| crystal | space group | functional | enthalpy of formation [eV per atom] |
|---|---|---|---|
| Ba₂SrAs₂ | P3̄m1, #164 | r2SCAN meta-GGA | -1.29 |